Compound  System  Functional  Remark  Result
polar orthorhombic Hf0.5Zr0.5O2 (space group 29) with cation-site Mg at 6.25% and compensating O vacancies on 3.12% of the O sublattice  (111) film at 0% biaxial strain, one quasi-random Hf15Zr15Mg2O62 cell  r2SCAN+rVV10  -  mean bond length of magnesium atoms 2.077 Å
α-PbO2-type (TiO2)_16 cell with Mg occupying 1 and W occupying 1 of the Ti positions  lowest arrangement found, stress-free, space group P1  r2SCAN+rVV10  not checked against measurements; the α-PbO2-type cell's phonons weren't tested  avg. bond distance for Mg 2.049 Å; effective CN of Mg atoms 5.9; avg. bond distance for Ti 1.937 Å; effective CN of Ti atoms 5.4; avg. bond distance for W 1.890 Å; effective CN of W atoms 5.4
w-BeO:Mg with Mg at 4.17% of cation sites  stress-free, one quasi-random Be46Mg2O48 cell  r2SCAN+rVV10  -  mean bond length of magnesium atoms 1.869 Å